DFT results

Formula	Space group	Case	Functional	Atomic volume [Å3/atom]
CaHgI2	R-3m, rhombohedral	(11-20) biaxial strain, ε = +4.5%	PBEsol	43.1